DFT results

Q: What does r2SCAN give for Li₃CoO₄ [Cmmm] (remark: not the ground state; doubtful: the gap is so narrow that the bands may be inverted)?
A: The hole mass (harmonic mean over directions) is 2.548 m_e.

Q: What does r2SCAN give for LiSbTe₂ [R3̄m]?
A: The hole mass (harmonic mean over directions) is 0.515 m_e.

Q: What does mBJ give for Cs₂CaCdSb₂ [P4̄m2]?
A: The hole mass (harmonic mean over directions) is 0.750 m_e.

Task: estimate the r2SCAN result for Mg7BeSe8 [P3m1].
Answer: hole mass (harmonic mean over directions) 0.604 m_e, highest zone-centre vibration of the computed cell 441.0 cm⁻¹ and energy of mixing from MgSe and BeSe in the P63mc structure 25.33 meV/atom

Task: estimate the MS0 result for PbGeSiN₄ [Imma].
Answer: hole mass (harmonic mean over directions) 0.588 m_e

Q: What does r2SCAN give for HgSc₂SeTe₃ [P1]?
A: The hole mass (harmonic mean over directions) is 1.668 m_e.

Task: estimate the r2SCAN result for Li₂AcAlTe₃S [Cm].
Answer: hole mass (harmonic mean over directions) 0.606 m_e and highest zone-centre vibration of the computed cell 434.0 cm⁻¹

Q: What does PBEsol give for Rb₂I₂BrCl [Cm] (1 + 1 superlattice) (remark: doubtful)?
A: The hole mass (harmonic mean over directions) is 2.172 m_e.

Task: estimate the PBEsol result for BiSbTi₄O₁₁ [Cm].
Answer: hole mass (harmonic mean over directions) 2.024 m_e and highest zone-centre vibration of the computed cell 894.7 cm⁻¹

Task: estimate the mBJ result for CaHg₃F₈ [Pm3̄m] (remark: doubtful).
Answer: hole mass (harmonic mean over directions) 3.247 m_e

Q: What does rVV10 give for arsenic sulfoiodide (AsSI) [P2₁/m]?
A: The hole mass (harmonic mean over directions) is 0.628 m_e.

Q: What does LDA (VWN) give for BaLi₂Te₂ [I4/mmm]?
A: The hole mass (harmonic mean over directions) is 0.463 m_e.

Q: What does r2SCAN give for Tl₂PdHgCl₆ [C2/m] (remark: doubtful)?
A: The hole mass (harmonic mean over directions) is 2.047 m_e.

Task: estimate the r2SCAN result for VPtGa [F4̄3m].
Answer: hole mass (harmonic mean over directions) 0.393 m_e

Q: What does r2SCAN give for ordered GaSb₀.₂As₀.₈ [I4̄]?
A: The hole mass (harmonic mean over directions) is 0.103 m_e.

Task: estimate the mTASK result for SrCu2SiS4 [I-42m] (remark: doubtful).
Answer: hole mass (harmonic mean over directions) 0.817 m_e

Task: estimate the r2SCAN result for ordered Mg₀.₇₅Cd₀.₂₅O [P4/nmm].
Answer: hole mass (harmonic mean over directions) 0.660 m_e

Task: estimate the r2SCAN result for YCuOSe [P4/nmm].
Answer: hole mass (harmonic mean over directions) 0.662 m_e

Q: What does PBEsol give for CdZn₄S₃Te₂ [Imm2]?
A: The hole mass (harmonic mean over directions) is 0.505 m_e, the shear modulus (Hill average) is 24.87 GPa, the Young's modulus (Hill average) is 65.79 GPa, the Poisson's ratio (Hill average) is 0.323 and the longitudinal speed of sound in a polycrystal is 4.306 km/s.

Task: estimate the r2SCAN result for Zr₃Mn₃Co₃Si₂Ge [Imm2] (remark: doubtful).
Answer: hole mass (harmonic mean over directions) 0.513 m_e

Task: estimate the LDA result for KAgTe [P6̄m2] (remark: doubtful: the gap is so narrow that the bands may be inverted).
Answer: hole mass (harmonic mean over directions) 0.208 m_e

Task: estimate the PBEsol result for SrPbF₄ [R3̄m].
Answer: hole mass (harmonic mean over directions) 4.766 m_e, shear modulus (Hill average) 28.67 GPa, Young's modulus (Hill average) 76.32 GPa, elastic constant C11 112.2 GPa and elastic constant C12 55.59 GPa

Task: estimate the TPSS result for Pb₃CdS₂Se₂ [R3̄m].
Answer: hole mass (harmonic mean over directions) 0.369 m_e

Task: estimate the r2SCAN result for La6IrO12 [R-3] (remark: doubtful).
Answer: hole mass (harmonic mean over directions) 3.873 m_e

Q: What does r2SCAN give for Cs₂SiCl₄Br₂ [I4/mmm] (remark: doubtful)?
A: The hole mass (harmonic mean over directions) is 1.681 m_e.

Task: estimate the BLYP result for Na₂In₃Br₄Cl [C2/m].
Answer: hole mass (harmonic mean over directions) 1.065 m_e and energy of mixing from Na2In3Br5 and Na2In3Cl5 in the C2/m structure 4.377 meV/atom

Task: estimate the r2SCAN result for Tl₂BaCd₂O₄ [C2/m].
Answer: hole mass (harmonic mean over directions) 0.961 m_e

Q: What does PBEsol give for InGaAl4P2Sb4 [Cm]?
A: The hole mass (harmonic mean over directions) is 0.159 m_e, the shear modulus (Hill average) is 31.97 GPa, the Young's modulus (Hill average) is 81.33 GPa, the highest zone-centre vibration of the computed cell is 423.3 cm⁻¹, the energy of mixing from GaAl2PSb2 and InAl2PSb2 in the Imm2 structure is 0.758 meV/atom and the Poisson's ratio (Hill average) is 0.272.

Q: What does r2SCAN give for ZnAc2O4 [I4/mmm]?
A: The hole mass (harmonic mean over directions) is 0.702 m_e.

Q: What does HSE06 give for Ag4PbSiS6 [Cm]?
A: The hole mass (harmonic mean over directions) is 0.982 m_e and the energy of mixing from Ag2PbS3 and Ag2SiS3 in the Cmc21 structure is 1.338 meV/atom.

Task: estimate the rVV10 result for BiAsS₃ [Pmn2₁].
Answer: hole mass (harmonic mean over directions) 0.845 m_e and highest zone-centre vibration of the computed cell 335.4 cm⁻¹

Q: What does r2SCAN give for In2Al2P3Sb [R3m]?
A: The hole mass (harmonic mean over directions) is 0.257 m_e.